Simulation summary

| compound | space group | method | remark | magnetic moment [μB/atom] |
|---|---|---|---|---|
| Ti5Sn | Cmmm | r2SCAN | - | 0.00 |
| Ca5Al2 | Ibam | r2SCAN | - | 0.00 |
| LiGdZn2Ge2 | P6_3/mmc | r2SCAN | the magnetic order is undecided | 1.19 |
| HfZrMn4 | P63mc | r2SCAN | - | 0.00 |
| FeTaTe3 | P2_1/m | r2SCAN+rVV10 | - | 0.00 |
| VCr2C2 | Cmc2_1 | PBEsol | - | 0.00 |
| Zr5Te4 | I4/m | r2SCAN+rVV10 | - | 0.00 |
| MgTi2Ir3 | P4/mmm | r2SCAN | - | 0.00 |
| C18H5BO2NSClF10 | P-1 | HSE06+D3 | - | 0.00 |
| Fe2Al9 | P2_1/c | r2SCAN | the magnetic order is undecided | 0.08 |
| HoMoB4 | Pbam | r2SCAN | 4f moments left out | 0.00 |
| CrP3O9 (chromium(III) metaphosphate) | Cc | HSE06 | the magnetic order is undecided | 0.23 |